{"compound": "isolated neutral La–Pb atom pair", "system": "lowest state identified, spin-unrestricted SCF", "method": "scalar-relativistic Hartree-Fock", "remark": "unlike r2SCAN's", "net number of unpaired spins (0.7 Å apart)": 5, "net number of unpaired spins (0.8 Å apart)": 5, "net number of unpaired spins (2.4 Å apart)": 3, "net number of unpaired spins (2.6 Å apart)": 5}
{"compound": "isolated neutral Hf–Hg atom pair", "system": "lowest state identified, spin-unrestricted SCF", "method": "scalar-relativistic MP2", "remark": "unlike r2SCAN's", "net number of unpaired spins (1.8 Å apart)": 2, "net number of unpaired spins (2 Å apart)": 2}